DFT results

compound  space group  functional  formation enthalpy [eV/atom]
double perovskite NbCoSr2O6  Fm-3m  r²SCAN+U  -2.80
FrFeC2O6  R-3  r²SCAN+U  -1.72
PuPbTl2Se4  P2/m  r²SCAN+rVV10  -0.95
ZnZr8  I4/mmm  r²SCAN  0.00
CeKI4  C2/m  r²SCAN+rVV10  -1.62
AgRhRb2H6  P-3m1  r²SCAN  -0.30
Zn4Cu5  I4/mmm  r²SCAN  -0.08
Sr6Sb2AsSe  P21/c  r²SCAN+rVV10  -1.38
ZnRhY3  Fmmm  r²SCAN  -0.51
Sr4Zr3O10  Pbca  r²SCAN  -3.52
Sn2AuAg2  P-1  r²SCAN  0.02
CrSc2Tl3S6  C2/m  r²SCAN  -1.32
RbMn3(CO3)4  R32  r²SCAN+U  -1.79
NiMnScSi2  I-4m2  r²SCAN  -0.66
HfGa2Ba3O8  P-3m1  r²SCAN  -2.91
AgPd6Mg2  P42/mnm  r²SCAN  -0.41
Pt5Ni5Co2  C2/m  r²SCAN  -0.11
Ba2BN2Cl  I4132  r²SCAN  -1.67
Sn2Ni5La  Immm  r²SCAN  -0.21
Cu3Te2O6F2  C2/m  r²SCAN+U+rVV10  -1.16
Pd12Ca  P6/mmm  r²SCAN  -0.08
Fe5VTa2B2  P4/mbm  r²SCAN  -0.28
NiCo2Cr  R-3m  r²SCAN  0.11
MgZr4Ag  P4/mmm  r²SCAN  -0.04
CrCuBaF7  Cc  r²SCAN+U  -3.07
SnFeMgO4  Imma  r²SCAN+U  -2.11
Mg4NiCu  P6222  r²SCAN  -0.11
CrMg30BaO32  P4/mmm  r²SCAN+U  -2.91
Rb4Pu3HfS8  R-3m  r²SCAN+rVV10  -1.88
Ga10PdBa2  I4/mmm  r²SCAN  -0.50
Tl2PdAs2Se6  P-3  r²SCAN+rVV10  -0.28
SnGa2Ba6  Immm  r²SCAN  -0.42